First-principles data

At the DFT-PBEsol level, tin replacing gallium in Y<sub>4</sub>Cu<sub>2</sub>ZnGa (R-3m) (1 in 4) shows a substitution energy E<sub>sub</sub> of -0.2 eV.

According to DFT (r2SCAN), neutral oxygen at an interstitial site in La<sub>4</sub>Zn<sub>3</sub>Bi<sub>8</sub> (Fmm2) (30-atom cell, from the pure elements) has a formation energy E<sub>f</sub> of -2.7 eV.

At the DFT (r2SCAN) level, TaRu<sub>5</sub>Al<sub>4</sub> (P-1) shows a N(E) within ~0.4 eV of E<sub>F</sub> of 0.575 states/eV per atom.

According to WC, SrCaIrPtSn<sub>4</sub> (Amm2) (remark: doubtful: it includes the strain energy of another functional's geometry) has a ΔE<sub>mix</sub> vs. Amm2 Sr<sub>2</sub>IrPtSn<sub>4</sub> and Amm2 Ca<sub>2</sub>IrPtSn<sub>4</sub> of 1.537 meV atom⁻¹.